## AlNbO4 (P2/c, no. 13)
DFT-HSE06 results
calculated VBM–CBM gap: 4.86 eV